{"formula": "orthorhombic SrCuO₂", "case": "(010) in-plane biaxial strain of -2%", "xc": "DFT (PBEsol)", "strain energy per atom [meV atom⁻¹]": 5.868, "average in-plane stress (tensile positive) [GPa]": -3.359}
{"formula": "BaTeSe₂", "sg": "P4mm, tetragonal", "case": "(001) in-plane biaxial strain of +2%", "xc": "DFT (r2SCAN)", "strain energy per atom [meV atom⁻¹]": 10.71, "average in-plane stress (tensile positive) [GPa]": 2.586}
{"formula": "AgCNS", "sg": "R3m, rhombohedral", "case": "[1-100] axis strained by +1.5%, remaining dimensions unchanged", "xc": "DFT (LDA)", "strain energy per atom [meV atom⁻¹]": 0.281, "uniaxial stress σ (positive in tension) [GPa]": 0.547}
{"formula": "magnesium oxide", "case": "uniaxial [001] strain of +1%", "xc": "PET-OMAD-S (machine-learned potential)", "strain energy per atom [meV atom⁻¹]": 0.698, "uniaxial stress σ (positive in tension) [GPa]": 2.338}